## HfSnS2Te2, sheet, +3% uniaxial strain in its plane, at right angles to a shortest lattice vector, other dimensions held
RPBE results
D(E) averaged from about 0.2 eV below to about 0.2 eV above EF: 0.260 states/eV per atom

## V3PdCu3Mg [P4mm], on the lattice of V3PdCu3Zn
SCAN results
D(E) averaged from about 0.2 eV below to about 0.2 eV above EF: 0.544 states/eV per atom

## SrCaFeNbO₆ [No. 216]
DFT-PBE results
remark: not the ground state; doubtful
D(E) averaged from about 0.2 eV below to about 0.2 eV above EF: 0.166 states/eV per atom
spin polarization near the Fermi level: 6.96 %

## NbMnSi [No. 189]
DFT (r2SCAN) results
D(E) averaged from about 0.2 eV below to about 0.2 eV above EF: 0.603 states/eV per atom
spin polarization near the Fermi level: 10.33 %
maximum atom-resolved spin moment: 3.080 μB

## Sn₂GePb [No. 156]
DFT (LDA) results
D(E) averaged from about 0.2 eV below to about 0.2 eV above EF: 0.220 states/eV per atom
average Fermi velocity: 4.123 10⁵ m/s

## TiSnS₂Se₂, 2D form
DFT (r2SCAN) results
D(E) averaged from about 0.2 eV below to about 0.2 eV above EF: 0.119 states/eV per atom

## Hf2Au [I4/mmm], +4.5% biaxial strain in the (001) plane, other dimensions held
DFT (LDA) results
D(E) averaged from about 0.2 eV below to about 0.2 eV above EF: 0.471 states/eV per atom
average Fermi velocity: 3.935 10⁵ m/s

## CaBi₃ [No. 221], constrained to the BaBi₃ lattice
rSCAN results
remark: doubtful
D(E) averaged from about 0.2 eV below to about 0.2 eV above EF: 0.467 states/eV per atom
average Fermi velocity: 9.668 10⁵ m/s

## L12 NbRu₃, -1.6% biaxial strain parallel to (001)
DFT (r2SCAN) results
D(E) averaged from about 0.2 eV below to about 0.2 eV above EF: 1.048 states/eV per atom
average Fermi velocity: 5.079 10⁵ m/s
E(ε) − E(0): 8.683 meV atom⁻¹
half-trace of the in-plane stress tensor (compression negative): -6.446 GPa

## CoRh4Al5 [P4/m]
DFT-PBE results
D(E) averaged from about 0.2 eV below to about 0.2 eV above EF: 0.303 states/eV per atom

## SnBiSbSe₄ [No. 160]
r2SCAN+rVV10 results
D(E) averaged from about 0.2 eV below to about 0.2 eV above EF: 0.350 states/eV per atom

## ordered Ge₀.₂Si₀.₈C [No. 160], at p = 1.5 GPa
rev-vdW-DF2 results
remark: doubtful
D(E) averaged from about 0.2 eV below to about 0.2 eV above EF: 0.175 states/eV per atom

## VRu₅Co₄ [No. 123], constrained to the VFe₅Co₄ lattice
revPBE results
D(E) averaged from about 0.2 eV below to about 0.2 eV above EF: 1.217 states/eV per atom
spin polarization near the Fermi level: -44.84 %
maximum atom-resolved spin moment: 1.321 μB

## SnMoS₂Se₂ [No. 156], -0.8% biaxial strain parallel to (0001)
r2SCAN+rVV10 results
D(E) averaged from about 0.2 eV below to about 0.2 eV above EF: 0.215 states/eV per atom

## CaRu₂ZrO₆ [No. 155]
BLYP results
D(E) averaged from about 0.2 eV below to about 0.2 eV above EF: 0.527 states/eV per atom
spin polarization near the Fermi level: -53.75 %
maximum atom-resolved spin moment: 0.697 μB

## MoMnP₂ [No. 164], constrained to the CrMnP₂ lattice
SCAN results
D(E) averaged from about 0.2 eV below to about 0.2 eV above EF: 0.424 states/eV per atom
average Fermi velocity: 4.615 10⁵ m/s
spin polarization near the Fermi level: 1.97 %
maximum atom-resolved spin moment: 1.924 μB

## MgAg5Cd4 [P4/mmm], -1% biaxial strain in the (110) plane
DFT-PBE results
D(E) averaged from about 0.2 eV below to about 0.2 eV above EF: 0.248 states/eV per atom

## MoZrS₄ [No. 65]
DFT (r2SCAN) results
D(E) averaged from about 0.2 eV below to about 0.2 eV above EF: 0.758 states/eV per atom

## In₂Ag₃Sn₂ [No. 12]
WC results
D(E) averaged from about 0.2 eV below to about 0.2 eV above EF: 0.366 states/eV per atom

## TaVSe₅ [No. 107]
DFT-PBE results
D(E) averaged from about 0.2 eV below to about 0.2 eV above EF: 0.631 states/eV per atom
spin polarization near the Fermi level: 12.00 %
maximum atom-resolved spin moment: 0.424 μB

## Ba₂HfNbO₆ [No. 123]
DFT-PBE results
D(E) averaged from about 0.2 eV below to about 0.2 eV above EF: 0.249 states/eV per atom

## Zr₃Ta₃Ga₄ [No. 38]
vdW-DF-cx results
D(E) averaged from about 0.2 eV below to about 0.2 eV above EF: 0.706 states/eV per atom

## CoNi₃B₂ [No. 42]
DFT-PBEsol results
D(E) averaged from about 0.2 eV below to about 0.2 eV above EF: 0.726 states/eV per atom
spin polarization near the Fermi level: -14.90 %
maximum atom-resolved spin moment: 0.538 μB

## fcc tantalum
DFT (r2SCAN) results
D(E) averaged from about 0.2 eV below to about 0.2 eV above EF: 1.100 states/eV per atom
average Fermi velocity: 5.859 10⁵ m/s